First-principles data

Within LAK on r2SCAN geometries, an O atom (bonded to 2 In and 1 Ga; 2.79 Å from the defect) at an O vacancy holding one H (charge +1; as H on metal; the missing O was bonded to 1 In, 1 Ga and 1 Zn; nearest metals In at 1.9 Å, Ga at 2.3 Å, Zn at 2.4 Å, In at 2.8 Å and In at 3.4 Å) in InGaZnO4 with an amorphous structure (remark: such values missed their lab check; a learned potential made the glass) is found to have a nuclear quadrupole coupling constant C_Q of ¹⁷O of 2.85 MHz.